Simulation summary

Calculations on [Mg(OH)(H2O)5]+ in aqueous media (singlet with an octahedral ligand arrangement) with ωB97M-V/SMD//B3LYP-D4 with no outer waters yield a WBO(Mg–OH) of 0.15, a smallest Mg–O(water) Wiberg bond index (WBI) of 0.08 and a largest Mg–O(water) Wiberg bond index of 0.09.